DFT results

PBEsol predicts that tetragonal Al4Ga3P7 (I-4m2, No. 119) has a cell volume per atom of 20.3 A^3/atom.
rev-vdW-DF2 predicts that monoclinic W4Nb2TaTi (C2/m, No. 12) (remark: doubtful: it includes the strain energy of another functional's geometry) has an enthalpy of formation of -0.03 eV per atom.